| compound | space group | case | method | computed energy band gap [eV] | experiment |
|---|---|---|---|---|---|
| Bi2S3 | - | sheet, +1% biaxial strain in its plane | r²SCAN | 1.3 | - |
| Ga5InN6 | No. 156 | - | r²SCAN0 | 2.8 | - |
| HfZr | No. 187 | +3% biaxial strain in the (0001) plane | r²SCAN | 0.0 | - |
| cesium germanium iodide (CsGeI3) | No. 160 | +0.5% biaxial strain in the (11-20) plane | HSE06@PBE | 1.1 | unstrained CsGeI3 (R3m): band gap = 1.6 eV |